Simulation summary

Task: estimate the SG4 result for Pd2Bi (P-62m).
Answer: mean density of states in a window of roughly ±0.4 eV centred on EF 0.493 states/eV per atom

Task: estimate the DFT (PBEsol) result for BaNiAuP (P4/nmm, no. 129).
Answer: mean atomic volume 20.9 A^3/atom

Task: estimate the HSE06+D3(BJ) result for Ta9As2Te16 (P1) (middle pair) (remark: doubtful: it includes the strain energy of another functional's geometry).
Answer: pairwise interaction energy ΔE_int (positive = repulsive) 0.085 eV

As measured, bulk LaTiO3 (orthorhombic perovskite, Pbnm, Pnma) has a band gap of 0.2 eV.
Task: estimate the OFR2 result for the lanthanum titanium trioxide (100) surface (C2/m, no. 12) (13.1 Å film).
Answer: computed band gap Eg 0.00 eV

Q: What does DFT (PBEsol) give for Sc6SeS5 (C2/m)?
A: The Debye temperature from elastic constants is 473.1 K.

Task: estimate the TM result for a neutral Mg-on-Ba antisite in Ba2Mg6Ga3 (P31m) (33-atom cell) (remark: doubtful: the cell's symmetry or starting geometry may have kept it from a lower structure).
Answer: mean density of states in a window of roughly ±0.4 eV centred on EF 0.625 states/eV per atom

Task: estimate the DFT (PBEsol) result for Fe_Ni (site 3 of 4) in Sc2Ni9Ga (P4/mmm, no. 123) (1 in 36).
Answer: mean density of states in a window of roughly ±0.4 eV centred on EF 0.935 states/eV per atom, spin polarization near EF -26.74 %, net spin magnetic moment per cell 8.771 μ_B and maximum spin magnetic moment on a single atom 2.496 μ_B

Q: What does HSE06 hybrid DFT give for neutral N_i in Ba2ScP2 (C2/c, no. 15) (30-atom cell)?
A: The mean density of states in a window of roughly ±0.4 eV centred on EF is 0.480 states/eV per atom.